When Sc2MgAu3 in P4/mmm is calculated with r2SCAN meta-GGA, the mean Bader basin volume V_Bader of Sc is 10.8 Å³, the mean Bader basin volume V_Bader of Mg is 6.1 Å³ and the mean Bader basin volume V_Bader of Au is 28.5 Å³.
When Mg2AuSn in P4/mmm is calculated with r2SCAN meta-GGA, the mean Bader basin volume V_Bader of Mg is 6.6 Å³, the mean Bader basin volume V_Bader of Au is 33.1 Å³ and the mean Bader basin volume V_Bader of Sn is 36.2 Å³.